gas-phase dissociative ionization e⁻ + Rh(C5Me5)(CO) → Rh(CO) + C5Me5⁺ + 2 e⁻ by PBE0-D3(BJ)//ωB97X-D3(BJ) (remark: not checked against measurements; a ground state's spin is unsure) -> minimum energy thermochemically required for the reaction at 0 K 9.53 eV
gas-phase electron-impact dissociative ionization e + OsOCl3 → OsCl3⁺ + O + 2e by B2GP-PLYP-D3(BJ)//ωB97X-D3(BJ) (remark: not checked against measurements) -> minimum energy thermochemically required for the reaction at 0 K 14.07 eV
F atom elimination from HfOF upon gas-phase electron capture to leave the HfO⁻ anion by ωB97M-V//ωB97X-D3(BJ) (remark: not checked against measurements) -> minimum energy thermochemically required for the reaction at 0 K 5.19 eV
gas-phase electron-impact dissociative ionization e + WF2Cl4 → WF2Cl3⁺ + Cl + 2e by ωB97M-V//ωB97X-D3(BJ) (remark: not checked against measurements) -> minimum energy thermochemically required for the reaction at 0 K 11.00 eV
I⁻ + SiF2Br⁺ ion-pair channel of gas-phase SiF2BrI under electron impact by ωB97M-V//ωB97X-D3(BJ) (remark: not checked against measurements) -> minimum energy thermochemically required for the reaction at 0 K 8.60 eV
gas-phase negative ion formation via e⁻ + AlCl2(AsH3) → AlCl(AsH3) + Cl⁻ by r²SCAN-D4//ωB97X-D3(BJ) (remark: not checked against measurements) -> minimum energy thermochemically required for the reaction at 0 K 0.11 eV
the gas-phase dissociative ionization e⁻ + SiF(OEt) → SiF⁺ + OEt + 2 e⁻ by B2GP-PLYP-D3(BJ)//ωB97X-D3(BJ) (remark: not checked against measurements; a structure keeps a stray imaginary mode) -> minimum energy thermochemically required for the reaction at 0 K 12.30 eV
electron-impact ion-pair formation from gas-phase V(NH2)4 yielding V(NH2)3⁺ and NH2⁻ by B2GP-PLYP-D3(BJ)//ωB97X-D3(BJ) (remark: not checked against measurements) -> minimum energy thermochemically required for the reaction at 0 K 9.49 eV